Calculated properties

1. HfSiC2 in P63mc, No. 186, (0001) in-plane biaxial strain of -2.25%, no out-of-plane cell relaxation: PBEsol nearest-neighbor distance averaged over all atoms 1.921 Å, d_min(C–first shell) 1.839 Å, longest C bond length in the first coordination shell 2.205 Å